Task: estimate the DFT (r2SCAN) result for Zr5C3Sn2 in P-1, No. 2.
Answer: mean density of states in a window of roughly ±0.4 eV centred on EF 0.288 states/eV per atom